DFT results

[PBE+D3] In₂AlSb₃ [#119]: bulk modulus B = 45 GPa